Simulation summary

Crystal	Space group	System	Functional	Remark	Isotropic ²⁹Si hyperfine coupling a [MHz]	Axial ²⁹Si hyperfine coupling b (A∥ = a + 2b) [MHz]
4H-SiC	#186	(P<sub>Si</sub> + F<sub>i</sub>) complex, 4H polytype, charge +1, spin 1/2, on the quasi-cubic site of Si, about C1 symmetry, nucleus: Si with 4 C at 1.87 to 1.89 Å, 4.39 Å from the atom with the most spin	PBEsol on HSE06 geometries	this charge is never the stable one; the isotropic part lacks core polarization	-15.8	-3.04
alpha-quartz SiO<sub>2</sub>	-	(N<sub>O</sub> + Li<sub>i</sub>) complex, charge -1, spin 1/2, about C1 symmetry, nucleus: Si with 4 O at 1.60 to 1.62 Å, 3.14 Å from the atom with the most spin	r2SCAN on HSE06 geometries	this charge is never the stable one; the isotropic part lacks core polarization	-31.0	-1.32